DFT results

At the r2SCAN+rVV10 level, KI [Pm-3m, No. 221] shows a mass per unit volume of 3.62 g cm⁻³, a signed distance to the hull of all other phases (positive above) of 41 meV/atom and a cohesive energy of 2.84 eV per atom. In experiments on KI (Fm-3m), the cohesive energy is 2.7 eV per atom. In experiments on KI (cubic, Fm-3m), the density is 3.13 g/cm³ (specific gravity).
According to r²SCAN, FeCoPt<sub>2</sub> [P4/mmm, No. 123] has a mass per unit volume of 15.35 g cm⁻³, a signed distance to the hull of all other phases (positive above) of -29 meV/atom, a cohesive energy of 5.46 eV per atom and an electronic density of states at the Fermi level N(E<sub>F</sub>) of 0.42 per eV per atom.
At the r²SCAN level, NaCa<sub>3</sub>Ni<sub>4</sub>H<sub>12</sub> [Im-3m, No. 229] shows a mass per unit volume of 3.87 g cm⁻³, a signed distance to the hull of all other phases (positive above) of -13 meV/atom and an electronic density of states at the Fermi level N(E<sub>F</sub>) of 0.15 per eV per atom.
According to r²SCAN, 8H-SiC has a mass per unit volume of 3.22 g cm⁻³, a signed distance to the hull of all other phases (positive above) of -297 meV/atom and a cohesive energy of 6.44 eV per atom. When SiC (phase not stated) is measured, the density is 3.17 g/cm³ (298 K, synthetic). When SiC (β, F-43m) is measured, the cohesive energy is 1227 kJ/mol (0 K, from formation enthalpies).